First-principles data

LuSi (space group Cmcm), lutetium on the silicon site | LAK + defect scattering theory (remark: not checked against measurements) | isotropic average of the dilute-limit defect resistivity per at.%: 84.5 μΩ cm per at.%
the reactant complex of the gas-phase reaction MoOCl4 + SiH(OSiH3)3 → MoO(Si(OSiH3)3)Cl3 + HCl, singlet; second reactant: a molecular model of a hydride; surface modeled: silica | r2SCAN-D4//ωB97X-D3(BJ) (remark: not checked against measurements) | H(298 K) − ΣH(free reactants, 298 K): -34.8 kJ mol⁻¹
SiBr4/a-Al2O3 with 7.2 surface OH groups per nm², coverage 0.90 per nm², reacted: split into SiOHBr3 (with OH from the surface, unbound) and Br (on Al), 1 Br-Si bond opened | RPBE-D3//r2SCAN+rVV10 (remark: not checked against measurements; one small patch, and a learned potential made the glass; the surface is metastable, as it has a lower form; other products may be lower) | reactive adsorption energy from the gas (negative if exothermic): -1.58 eV
Cu2O(100) model of the Cu native oxide, with 5.6 bridging OH sites per nm², reaction OH* + BuPO3H2 → O2P(OH)Bu* + H2O (BuPO3H2 = butylphosphonic acid), 1.43 nm² surface unit cell | rev-vdW-DF2//r2SCAN+rVV10 (remark: r2SCAN+rVV10 missed its lab check on barriers) | activation energy E_a referenced to the adsorbed state: 0.49 eV | energy of the transition state with respect to the separated reactants: -0.89 eV
amorphous SiO2 with 4.1 OH per nm², RuO4 adsorbed on a full inhibitor layer of butyltrihydroxysilane (bound by Si(nBu)(OH)3 + H* → SiC4H11O2* + H2O; 2.8 per nm²), 1.45 nm² cell | rev-vdW-DF2//r2SCAN+rVV10 (remark: not checked against measurements; one patch of a glass that a learned potential made; the slab has a lower form) | adsorption energy for molecular (undissociated) adsorption, negative if favorable: -0.32 eV
bixbyite In2O3, complex formed by interstitial hydrogen and interstitial fluorine, charge 0, C1 symmetry, local vibrational mode: the highest of 6, mainly a stretch of O-H | r2SCAN | fractional contribution of the defect's hydrogen atom to the kinetic energy of the mode: 0.94 | modal KE fraction (O neighbour, 0.98 Å from defect H): 0.06 | tilt of the defect H atom's oscillation direction away from ⟨111⟩: 9 deg
non-crystalline In-Zn oxide of metal composition In:Zn = 1:3, O atom (neighbours Zn at 1.94 Å (which has 4 O), Zn at 2.05 Å (5 O), In at 2.09 Å (5 O), In at 2.24 Å (5 O); 2.53 Å from the defect) at interstitial H (charge -1; as H on metal; nearest metals Zn at 1.6 Å, Zn at 1.8 Å, In at 2.2 Å, Zn at 2.6 Å and Zn at 3.4 Å) | LAK ΔSCF on r2SCAN geometries (remark: not checked against measurements; a learned potential made the glass; usually not the lowest form at this charge; includes a lasting rearrangement of the glass; without the cell's charged background, about 0.2 eV higher per unit of positive charge) | O 1s core-level shift (CLS) from the mean O binding energy in the pristine film: 0.09 eV
P42/nmc tetragonal ZrO2, Sr on 3.12% of cation sites, compensating O vacancies on 1.56% of O sites, ε_xx = ε_yy = +3% referred to the polar phase's (111) plane, this phase's own lowest-energy orientation, one SQS realization, Zr31SrO63 | HSE06 on r2SCAN+rVV10 geometries (remark: not checked against measurements; the tetragonal cell is distorted, and is tetragonal only on average) | calculated electronic band gap (counting any defect levels): 5.35 eV